NbWSe₄ (P6̄m2, hexagonal), Bi substitutional on Se (next to 3 Nb), doped with 6.25% bismuth
functional: r2SCAN+D3(BJ)
DOS within ~0.4 eV of EF: 0.318 states/eV per atom

Cu₃Se₂ (Cmm2, orthorhombic)
functional: PBE+D3(BJ)
DOS within ~0.4 eV of EF: 0.474 states/eV per atom